Calculated properties

We ran DFT-r2SCAN on antiperovskite Y3AlC and found that its formation energy is -0.58 eV/atom.

When an isolated sheet of WS2 (tungsten disulfide) (two layers, turned 180°, S over a hollow) is calculated with revPBE, the electron affinity is 3.72 eV.

When WSiC2 [P63mc] is calculated with MACE-MPA-0 (machine-learned potential), the bulk modulus is 191 GPa.

We ran DFT-PBE on HgMgSeTe [#25] and found that its volume is 32.1 Å³/atom.

We ran rev-vdW-DF2 on an isolated sheet of TiSe2 (titanium diselenide) (two layers, parallel, Se over a deeper Se) and found that its work function is 5.53 eV.

We ran DFT-PBE on AuSn2Sb2 [#50] (2 + 2 superlattice) and found that its volume is 26.7 Å³/atom.

We ran PET-OMat-S (machine-learned potential) on LaThAg4 [#191] (1 + 1 superlattice) and found that its bulk modulus is 65 GPa.

When an isolated sheet of InTe (indium monotelluride) (two layers, parallel, Te over Te) is calculated with optB86b-vdW, the electron affinity is 4.15 eV.

When SnPbCSi [Pm] (2 + 2 superlattice) is calculated with DFT-r2SCAN, the density of states within about 0.4 eV of the Fermi level is 0.163 states/eV per atom.

When NiPdSi2 [#11] is calculated with DFT-PBE, the mean distance from Ni to its 10 nearest neighbours is 2.553 Å.

When Mg2SeS [#123] (3 + 3 superlattice) is calculated with DFT-r2SCAN, the volume is 19.0 Å³/atom.

When Zn4TeSeS2 [#115] (2 + 2 superlattice) is calculated with DFT-PBE, the formation energy is -0.65 eV/atom.

When BaSrMg4Bi4 [P-3m1] (1 + 1 superlattice) is calculated with DFT-PBEsol, the hole mass (harmonic mean over directions) is 0.089 m_e.

When a sheet of BiSbSe2Te is calculated with r²SCAN+D3(BJ), the formation energy is -0.21 eV/atom.

We ran LAK on SrPdPt [#74] (1 + 1 superlattice) and found that its density of states within about 0.4 eV of the Fermi level is 0.442 states/eV per atom.

When an isolated sheet of BP (boron phosphide) (two layers, parallel, B over B) is calculated with revTPSS, the ionization potential is 4.87 eV.